Calculated properties

When a neutral Ni vacancy in Y2IrNi (Fm-3m) (32-atom cell) is calculated with optB88-vdW, the density of states within about 0.4 eV of the Fermi level is 0.542 states/eV per atom.
We ran r2SCAN on CoCrFeO4 (Imma) (remark: not the ground state) and found that its density of states within about 0.4 eV of the Fermi level is 0.232 states/eV per atom, its spin polarisation near the Fermi level is -27.68 % and its largest spin moment on one atom is 3.864 μB.
We ran HSE06 on Sc₄RhAu₂Ag(112̄0) (R3̄m, #166) (7.1 Å film) and found that its work function is 3.59 eV.
We ran SevenNet-0 (machine-learned potential) on the point defect Au_Cu (site 3 of 4) in HfZrCu₆ (Pmm2, #25) (1 in 24) (remark: doubtful: it relaxed to a cell whose proportions differ from the given one's by over 8%) and found that its substitution energy is -0.62 eV.